| Compound | Symmetry | Case | Functional | Remark | Result |
|---|---|---|---|---|---|
| chromic oxide | R3̄c, no. 167 | +0.5% equibiaxial strain in (112̄0) | PBEsol | doubtful | hole effective mass mh* harmonically averaged over directions 2.502 m0 |
| Ti₂SnBa₃O₉ | P4/mmm, no. 123 | - | AM05 | doubtful | hole effective mass mh* harmonically averaged over directions 1.160 m0 |
| tantalum(V) oxide | Pmm2, no. 25 | +1.6% equibiaxial strain in (001) | LDA | - | hole effective mass mh* harmonically averaged over directions 1.831 m0; average in-plane stress (σxx + σyy)/2 (tensile > 0) 6.495 GPa |
| AlInN2 | P-4m2 | - | PBE | - | hole effective mass mh* harmonically averaged over directions 0.329 m0 |
| Cu2Al2Se3Te | C2 | - | PBEsol | - | hole effective mass mh* harmonically averaged over directions 0.303 m0 |
| TaBiCs₄Cl₁₂ | R3̄m, no. 166 | - | WC | - | hole effective mass mh* harmonically averaged over directions 2.246 m0 |
| SnSi4C5 | R3m | +1.6% uniaxial strain along [0001] | GFN1-xTB (tight binding) | - | hole effective mass mh* harmonically averaged over directions 1.134 m0; E(ε) − E(0) 3.628 meV per atom; axial stress under uniaxial loading (tensile positive) 6.204 GPa |
| GaScYN₃ | Imm2, no. 44 | - | SCAN | - | hole effective mass mh* harmonically averaged over directions 0.475 m0 |
| ZrMg₂SiO₆ | R3, no. 146 | - | PBE | doubtful | hole effective mass mh* harmonically averaged over directions 2.575 m0 |
| AlGa₂ScO₆ | Cm, no. 8 | - | LDA | - | hole effective mass mh* harmonically averaged over directions 2.526 m0 |
| MgGeO₂ | P3m1, no. 156 | - | LDA | - | hole effective mass mh* harmonically averaged over directions 3.849 m0 |
| ZnScInO₄ | R3m, no. 160 | at the lattice parameters of InGaZnO₄ | LDA | - | hole effective mass mh* harmonically averaged over directions 1.700 m0 |
| GeSi₂O₆ | C2, no. 5 | - | r²SCAN | doubtful | hole effective mass mh* harmonically averaged over directions 3.464 m0 |
| Y3AlO6 | Cm | - | PBE | doubtful | hole effective mass mh* harmonically averaged over directions 1.361 m0 |
| half-Heusler HfPdSn | F-43m | - | r²SCAN | - | hole effective mass mh* harmonically averaged over directions 0.459 m0 |
| AlIn₄P₅ | R3m, no. 160 | - | PBEsol | - | hole effective mass mh* harmonically averaged over directions 0.161 m0 |
| Zn₅Mg₃O₈ | Pm, no. 6 | +1% [001] uniaxial strain | LDA | - | hole effective mass mh* harmonically averaged over directions 0.726 m0; E(ε) − E(0) 0.399 meV per atom; axial stress under uniaxial loading (tensile positive) 1.203 GPa |
| Mo₃WS₈ | P6₃/mmc, no. 194 | - | TPSS | - | hole effective mass mh* harmonically averaged over directions 0.691 m0 |
| GeSiO₄ | C2, no. 5 | - | PBEsol | doubtful | hole effective mass mh* harmonically averaged over directions 3.494 m0 |
| B₂NP | P3m1, no. 156 | - | PBE | - | hole effective mass mh* harmonically averaged over directions 0.320 m0; Voigt–Reuss–Hill shear modulus 185.3 GPa; E_Hill 431.4 GPa; elastic stiffness c11 444.1 GPa; elastic stiffness c12 94.22 GPa |
| Al₃InSc₄N₈ | C2/m, no. 12 | +1% axial strain along [100] at fixed cross-section | PBE | - | hole effective mass mh* harmonically averaged over directions 0.454 m0; E(ε) − E(0) 1.031 meV per atom; axial stress under uniaxial loading (tensile positive) 3.051 GPa |
| zinc metasilicate | Ibam, no. 72 | -1% equibiaxial strain in (100) | PBEsol | - | hole effective mass mh* harmonically averaged over directions 2.317 m0; E(ε) − E(0) 0.808 meV per atom; average in-plane stress (σxx + σyy)/2 (tensile > 0) -0.689 GPa |
| AlInSc₃N₅ | R3m, no. 160 | +1% equibiaxial strain in (0001) | r²SCAN | - | hole effective mass mh* harmonically averaged over directions 0.612 m0; E(ε) − E(0) 3.306 meV per atom; average in-plane stress (σxx + σyy)/2 (tensile > 0) 4.903 GPa |
| AgHF2 | R-3m | - | RPBE | doubtful | hole effective mass mh* harmonically averaged over directions 5.138 m0 |